Simulation summary

At the r2SCAN+rVV10 level, Cs2S [P63/mmc, hexagonal] shows a density-of-states mass of conduction electrons of 0.49 m_e, an effective density of states for electrons at room temperature of 8.7e+18 cm^-3, an energy separation to the next conduction band of 0.46 eV, an effective mass of holes of 1.3 m_e, a hole DOS mass mdh of 2.2 m_e and a VB effective density of states at room temperature of 7.9e+19 cm^-3.

At the r²SCAN level, CaCuMgF6 [P-31c] shows a density-of-states mass of conduction electrons of 19 m_e, an effective density of states for electrons at room temperature of 2.1e+21 cm^-3, a ΔE to next CB (same spin) of 0.00 eV, a spin splitting between the conduction band edges of 3.54 eV, a hole DOS mass mdh of 15 m_e and a VB effective density of states at room temperature of 1.5e+21 cm^-3.

According to r2SCAN+rVV10, CsAs2S4 [P-1, triclinic] has a density-of-states mass of conduction electrons of 1.4 m_e, an effective density of states for electrons at room temperature of 4.3e+19 cm^-3, an energy separation to the next conduction band of 0.12 eV, an effective mass of holes of 1.9 m_e, a hole DOS mass mdh of 3.5 m_e and a VB effective density of states at room temperature of 1.7e+20 cm^-3.

According to r2SCAN+rVV10, MoSAt [F-43m] has a density-of-states mass of conduction electrons of 1.1 m_e, an effective density of states for electrons at room temperature of 2.9e+19 cm^-3, an energy separation to the next conduction band of 0.70 eV, an effective mass of holes of 1.4 m_e, a hole DOS mass mdh of 2.6 m_e and a VB effective density of states at room temperature of 1e+20 cm^-3.

According to r2SCAN+U, PdNiF6 [Fm-3m, cubic] has a density-of-states mass of conduction electrons of 2.6 m_e, an effective density of states for electrons at room temperature of 1.1e+20 cm^-3, a ΔE to next CB (same spin) of 0.45 eV, an effective mass of holes of 12 m_e, a hole DOS mass mdh of 30 m_e and a VB effective density of states at room temperature of 4.1e+21 cm^-3.

At the r²SCAN level, BaSiTeO6 [P312, trigonal] shows a density-of-states mass of conduction electrons of 0.59 m_e, an effective density of states for electrons at room temperature of 1.1e+19 cm^-3, an energy separation to the next conduction band of 2.60 eV, an effective mass of holes of 5.1 m_e, a hole DOS mass mdh of 16 m_e and a VB effective density of states at room temperature of 1.6e+21 cm^-3.

According to r²SCAN, NpCaNa2F8 [I-4m2, tetragonal] has a density-of-states mass of conduction electrons of 33 m_e, an effective density of states for electrons at room temperature of 4.7e+21 cm^-3, a ΔE to next CB (same spin) of 0.00 eV, a spin splitting between the conduction band edges of 0.98 eV, a hole DOS mass mdh of 34 m_e and a VB effective density of states at room temperature of 4.9e+21 cm^-3.

At the r2SCAN+U level, V3LiNa4O8 [C2/m, monoclinic] shows a density-of-states mass of conduction electrons of 14 m_e, an effective density of states for electrons at room temperature of 1.3e+21 cm^-3, a ΔE to next CB (same spin) of 0.12 eV, an effective mass of holes of 3.3 m_e, a hole DOS mass mdh of 5.1 m_e and a VB effective density of states at room temperature of 2.9e+20 cm^-3.

At the r²SCAN level, Sc6PuO12 [R-3] shows a density-of-states mass of conduction electrons of 15 m_e, an effective density of states for electrons at room temperature of 1.4e+21 cm^-3, a ΔE to next CB (same spin) of 0.00 eV, a spin splitting between the conduction band edges of 0.64 eV, an effective mass of holes of 18 m_e and a hole DOS mass mdh of 9.7 m_e.

According to r2SCAN+rVV10, NpNaBr5 [C2/c, monoclinic] has a density-of-states mass of conduction electrons of 11 m_e, an effective density of states for electrons at room temperature of 9.7e+20 cm^-3, a ΔE to next CB (same spin) of 0.03 eV, an effective mass of holes of 10 m_e, a hole DOS mass mdh of 6.2 m_e and a VB effective density of states at room temperature of 3.9e+20 cm^-3.

At the r2SCAN+rVV10 level, C21H15ClO2S [P-1] shows a density-of-states mass of conduction electrons of 7.1 m_e, an effective density of states for electrons at room temperature of 4.8e+20 cm^-3, an energy separation to the next conduction band of 0.13 eV, an effective mass of holes of 3.2 m_e, a hole DOS mass mdh of 3.1 m_e and a VB effective density of states at room temperature of 1.4e+20 cm^-3.

At the r2SCAN+rVV10 level, ZnGa2Cl6 [C2/c] shows a density-of-states mass of conduction electrons of 1.4 m_e, an effective density of states for electrons at room temperature of 4e+19 cm^-3, an energy separation to the next conduction band of 0.29 eV, an effective mass of holes of 2.5 m_e, a hole DOS mass mdh of 3.2 m_e and a VB effective density of states at room temperature of 1.4e+20 cm^-3.

At the r2SCAN+rVV10 level, SnUK2Te4 [P2/m, monoclinic] shows a density-of-states mass of conduction electrons of 6.7 m_e, an effective density of states for electrons at room temperature of 4.3e+20 cm^-3, a ΔE to next CB (same spin) of 0.22 eV, an effective mass of holes of 1.1 m_e, a hole DOS mass mdh of 3.5 m_e and a VB effective density of states at room temperature of 1.6e+20 cm^-3.

According to r²SCAN, Na2PbMgO4 [P2/m] has a density-of-states mass of conduction electrons of 0.35 m_e, an effective density of states for electrons at room temperature of 5.1e+18 cm^-3, an energy separation to the next conduction band of 4.32 eV, an effective mass of holes of 3.5 m_e, a hole DOS mass mdh of 5.5 m_e and a VB effective density of states at room temperature of 3.2e+20 cm^-3.

At the r²SCAN level, CoRb2H5 [P4/mmm, tetragonal] shows a density-of-states mass of conduction electrons of 4.5 m_e, an effective density of states for electrons at room temperature of 2.4e+20 cm^-3, an energy separation to the next conduction band of 1.62 eV, an effective mass of holes of 23 m_e, a hole DOS mass mdh of 24 m_e and a VB effective density of states at room temperature of 3e+21 cm^-3.

At the r2SCAN+rVV10 level, PrBr2Cl [P21/m, monoclinic] shows a density-of-states mass of conduction electrons of 1.2 m_e, an effective density of states for electrons at room temperature of 3.4e+19 cm^-3, an energy separation to the next conduction band of 0.17 eV, an effective mass of holes of 2.3 m_e, a hole DOS mass mdh of 3.0 m_e and a VB effective density of states at room temperature of 1.3e+20 cm^-3.

According to r²SCAN, ZrMg2O4 [C2/m, monoclinic] has a density-of-states mass of conduction electrons of 1.0 m_e, an effective density of states for electrons at room temperature of 2.7e+19 cm^-3, an energy separation to the next conduction band of 0.77 eV, an effective mass of holes of 1.3 m_e, a hole DOS mass mdh of 1.9 m_e and a VB effective density of states at room temperature of 6.6e+19 cm^-3.

At the r2SCAN+rVV10 level, C14H13Cl2NO2S [P-1, triclinic] shows a density-of-states mass of conduction electrons of 6.2 m_e, an effective density of states for electrons at room temperature of 3.9e+20 cm^-3, an energy separation to the next conduction band of 0.00 eV, an effective mass of holes of 7.8 m_e, a hole DOS mass mdh of 6.7 m_e and a VB effective density of states at room temperature of 4.3e+20 cm^-3.

At the r2SCAN+rVV10 level, ZnCa2Sb2 [P21/c, monoclinic] shows a density-of-states mass of conduction electrons of 0.95 m_e, an effective density of states for electrons at room temperature of 2.3e+19 cm^-3, an energy separation to the next conduction band of 0.00 eV, an effective mass of holes of 0.36 m_e, a hole DOS mass mdh of 0.54 m_e and a VB effective density of states at room temperature of 9.8e+18 cm^-3.

According to r2SCAN+rVV10, C5H5BF3NO [P-1, triclinic] has a density-of-states mass of conduction electrons of 4.2 m_e, an effective density of states for electrons at room temperature of 2.1e+20 cm^-3, an energy separation to the next conduction band of 0.05 eV, an effective mass of holes of 3.6 m_e, a hole DOS mass mdh of 6.6 m_e and a VB effective density of states at room temperature of 4.2e+20 cm^-3.

According to r²SCAN, UBiK2O6 [P4/m, tetragonal] has a density-of-states mass of conduction electrons of 3.5 m_e, an effective density of states for electrons at room temperature of 1.7e+20 cm^-3, an energy separation to the next conduction band of 0.16 eV, an effective mass of holes of 2.6 m_e, a hole DOS mass mdh of 5.7 m_e and a VB effective density of states at room temperature of 3.4e+20 cm^-3.

According to r²SCAN, Ga2MgO4 [Cm, monoclinic] has a density-of-states mass of conduction electrons of 0.30 m_e, an effective density of states for electrons at room temperature of 4.1e+18 cm^-3, an energy separation to the next conduction band of 0.61 eV, an effective mass of holes of 6.2 m_e, a hole DOS mass mdh of 10 m_e and a VB effective density of states at room temperature of 8.1e+20 cm^-3.

At the r2SCAN+rVV10 level, ULa2K2S6 [C2/m, monoclinic] shows a density-of-states mass of conduction electrons of 16 m_e, an effective density of states for electrons at room temperature of 1.6e+21 cm^-3, a ΔE to next CB (same spin) of 0.21 eV, a hole DOS mass mdh of 22 m_e, a VB effective density of states at room temperature of 2.6e+21 cm^-3 and a splitting between the top valence band and the next same-spin band of 0.02 eV.

At the r²SCAN level, PaSrNaO4 [Imma, orthorhombic] shows a density-of-states mass of conduction electrons of 7.4 m_e, an effective density of states for electrons at room temperature of 5e+20 cm^-3, an energy separation to the next conduction band of 0.19 eV, an effective mass of holes of 5.8 m_e, a hole DOS mass mdh of 8.7 m_e and a VB effective density of states at room temperature of 6.4e+20 cm^-3.